Q: What does DFT-r2SCAN give for SrCaMgSi2O7 (P21, monoclinic)?
A: The shear modulus of elasticity is 44.7 GPa, the E-modulus is 116 GPa, the ν is 0.29, the ρ_calc is 3.34 g/cm3, the bulk modulus −V(∂P/∂V) is 92.7 GPa and the universal elastic anisotropy (A_U) is 0.26.

Q: What does DFT-r2SCAN give for BiInO2 (R-3m, rhombohedral)?
A: The shear modulus of elasticity is 42.2 GPa, the E-modulus is 114 GPa, the ν is 0.35, the ρ_calc is 8.80 g/cm3, the bulk modulus −V(∂P/∂V) is 124 GPa and the universal elastic anisotropy (A_U) is 2.4.

Q: What does DFT-r2SCAN give for LaRh2Al9 (I41/amd, tetragonal)?
A: The shear modulus of elasticity is 56.0 GPa, the E-modulus is 144 GPa, the ν is 0.29, the ρ_calc is 4.87 g/cm3, the bulk modulus −V(∂P/∂V) is 113 GPa and the universal elastic anisotropy (A_U) is 0.25.

Q: What does r2SCAN+U give for FeIrO4 (I41md, tetragonal)?
A: The shear modulus of elasticity is 89.0 GPa, the E-modulus is 236 GPa, the ν is 0.33, the ρ_calc is 8.17 g/cm3, the bulk modulus −V(∂P/∂V) is 224 GPa and the universal elastic anisotropy (A_U) is 2.6.